Simulation summary

P segregated at the Σ3 (111)[11̄0] symmetric tilt grain boundary in fcc Rh, optimal segregation site, A = 0.75 nm² per solute atom / r²SCAN / shortest P-Rh distance from the solute: 2.50 Å / Bader charge of the P solute: -0.09 e / Voronoi volume of the P solute: 13.3 Å³